Ti4PdAg3 [P4/mmm], lattice fixed to that of Sc4PdAg3
functional: HSE12s
net magnetization: 0.80 μB/atom